DFT (PBEsol) gives Ga3BP4 [#115] (+0.75% biaxial strain parallel to (001)) an E(ε) − E(0) of 1.056 meV atom⁻¹ and a direction-averaged in-plane stress σ_ip (positive for tension) of 1.259 GPa.
r²SCAN+D4 predicts that In3Al3NP5 [#156] (+0.5% [1-100] uniaxial strain) has an E(ε) − E(0) of 0.163 meV atom⁻¹ and a uniaxial stress (+ tensile, − compressive) of 0.539 GPa.
r2SCAN meta-GGA predicts that GeSi2C3 [#8] (+1% biaxial strain parallel to (001)) has an E(ε) − E(0) of 3.183 meV atom⁻¹ and a direction-averaged in-plane stress σ_ip (positive for tension) of 4.529 GPa.
r2SCAN meta-GGA gives HgZnSTe [#24] (ε = +1.5% along [001], all other strain components zero) an E(ε) − E(0) of 1.326 meV atom⁻¹ and a uniaxial stress (+ tensile, − compressive) of 1.044 GPa.